Computed values

Task: estimate the PBEsol on HSE06 geometries result for a cadmium-on-silicon substitution in β-Si3N4 (charge 0, spin 1, about Cs symmetry, nucleus: N with 2 Si at 1.73 Å and 1 Cd at 2.10 Å, with the most spin).
Answer: isotropic hyperfine parameter A_iso of ¹⁴N 7.55 MHz, dipolar hyperfine coupling T of ¹⁴N (A∥ = A_iso + 2T) 13.5 MHz, CQ(¹⁴N) 3.08 MHz and ∫(ρ↑ − ρ↓) dV over the atom's Voronoi cell 0.557 electrons

Q: What does r²SCAN on HSE06 geometries give for a defect pair of a scandium-on-aluminum substitution and the nitrogen vacancy in AlN (charge +2, spin 1/2, about Cs symmetry, nucleus: N with 4 Al at 1.84 to 1.93 Å, 3.55 Å from the atom with the most spin, mean of 2 alike) (remark: in a test radical the isotropic part was over 25% off the all-electron value)?
A: The isotropic hyperfine parameter A_iso of ¹⁴N is 6.14 MHz and the dipolar hyperfine coupling T of ¹⁴N (A∥ = A_iso + 2T) is 1.19 MHz.